crystal; symmetry; theory; average partial charge on magnesium by Bader partitioning [e]; average partial charge on platinum by Bader partitioning [e]; average partial charge on indium by Bader partitioning [e]
MgPt₂In; P4/mmm, no. 123; r2SCAN; 1.64; -1.16; 0.69